Calculated properties

Mn2GeO4 [Cmcm] / r2SCAN+U / volume per atom 12.1 Å^3/atom
PbAu2SeS [P2_12_12_1] / r2SCAN+rVV10 / volume per atom 24.6 Å^3/atom
CsTl4F5 [I4] / HSEsol / calculated band gap E_g 3.83 eV
Cs2CoAs2 [Amm2] / r2SCAN+rVV10 / net magnetization 0.00 μB per atom
Ca(ClO4)2 [P-1] / DFT (r2SCAN) / calculated band gap E_g 6.52 eV
Au3In3Sn4Bi2 [P3m1] / DFT (r2SCAN) / E_form -0.10 eV per atom
PdBrCl [C2] / r2SCAN+rVV10 / E_form -0.53 eV per atom
K2Tl4(CO3)3 [Cm], gap: HSE06, wavelength: 589, thickness: 500 / an independent-particle absorption spectrum (r2SCAN, shifted to HSE06's gap) / calculated energy of the absorption threshold above the fundamental gap 0.14 eV / variation of the optical absorption onset with polarisation 0.12 eV / α at λ = 589 nm 0.00 per μm / photovoltaic efficiency limit for an absorber thickness of 500 nm 0.0 % / refractive index at a wavelength of 589 nm 1.91 / birefringence at 589 nm 0.196
Sr2AgSi3 [Fmmm] / DFT (r2SCAN) / E_form -0.53 eV per atom
LiAuF4 [P-42c] / hybrid DFT (HSE06) / calculated band gap E_g 3.90 eV
RhIr2Te3Cl3 [Cmc2_1] / hybrid DFT (HSE06) / calculated direct gap E_g^dir 1.99 eV
YBiTe3 [R-3m], start: r²SCAN / G0W0@r2SCAN / smallest direct quasiparticle gap from G0W0 on top of r2SCAN 1.53 eV / r2SCAN-based G0W0 direct–fundamental gap difference 0.28 eV